DFT results

When Li on Ta's site in amorphous Ta40W35Si25 (mean over sites) is calculated with DFT (r2SCAN) (remark: a learned potential made the glass), the q_Bader(Li) is 0.83 e, the atomic volume of Li from Bader analysis is 3.0 Å3, the magnetic moment per Li atom is 0 Bohr magnetons and the NN distance around Li is 2.45 angstrom.
We ran r2SCAN+rVV10 with HSE06 band edges on Ru in an interstitial position in cubic Al4AsSb3 (space group P-43m, #215) (ordered alloy) (remark: a lower state may be missing; such peaks were too low in GaN) and found that its vertical emission energy for radiative hole capture by the 0 state is 0.62 eV.
When the bond-breaking step HCOOH* → CHOH* + oxygen adatom on molybdenum (110) with a preadsorbed CO density of 10.7 nm⁻² (1.12 nm² of surface per periodic cell) is calculated with r2SCAN+rVV10//rev-vdW-DF2 (remark: the same calculation in rev-vdW-DF2 missed its lab check on clean surfaces' barriers; any barrier to entering the layer is left out), the transition-state energy relative to the gas-phase reactant is -0.24 eV.
When the complex formed by a N vacancy and Si incorporated on the Al sublattice in aluminum nitride (charge -3, spin 1/2, about Cs symmetry, nucleus: N with 3 Al at 1.80 to 1.82 Å, 2.66 Å from the atom with the most spin, mean of 2 alike) is calculated with PBEsol on HSE06 geometries (remark: the sign means little, as η is near 1), the ¹⁴N nuclear quadrupole coupling constant is 0.19 MHz.
We ran HISS on a Si dangling bond with N_3 back-bonding and an added H, near the Si3N4-on-GaN(1-100) interface (4.5 Å deep in a-Si3N4, measured from interface 1) (remark: one site in one model; shallow levels aren't counted; a lower structure may be missing) and found that its q(EF = E_VBM), GaN is 2 e and its charge state with the lowest formation energy for EF at the CBM of GaN is 0.00 e.
We ran harmonic transition-state theory on optB88-vdW//rev-vdW-DF2 on CH3CH2OH* → CH2CH2OH* + H* on Pt(111) (remark: the same calculation in rev-vdW-DF2 missed its lab check on barriers) and found that its log10 of the forward rate coefficient in s⁻¹ at 200 °C is 3.7, its log10 of the forward rate coefficient in s⁻¹ at 300 °C is 5.1, its log10 of the forward rate coefficient in s⁻¹ at 400 °C is 6.1, its log10 of the site-normalized backward rate constant in s⁻¹ at unit coverages, 300 °C is 5.3 and its log₁₀ of the surface reaction probability per collision from the gas phase at 300 °C is -5.1.
When an O atom (in HO2Ru; bonded to Ru) of reacted RuO4 (split into HORu (with H from the slab, on C) and 3 × O (on Si)) on CH3/Si(111) (1 ML, atop) (adsorbed at an areal density of 0.87/nm²) is calculated with HSE06 ΔSCF on r2SCAN+rVV10 geometries (remark: its lab check passed, but had no case like this; other products may be lower; less sure, as electrons probably drifted into a level that the hole pulls down), the O 1s BE (vs. E_vac of the adsorbate-free surface, one-point calibration to experiment) is 533.59 eV.
We ran rev-vdW-DF2 on the surface reaction Al(CH3)2Cl* + CuI* → Al(CH3)2ClI* + Cu* on an Al/Cu-terminated θ-CuAl2(101) slab (remark: this method puts whole depositions too far uphill) and found that its energy change of the surface reaction, each species adsorbed on its own is 0.38 eV.